{"compound": "Cd2Ca3As2Se2", "space_group": "R-3m", "method": "DFT-HSE06", "calculated electronic band gap [eV]": 1.9}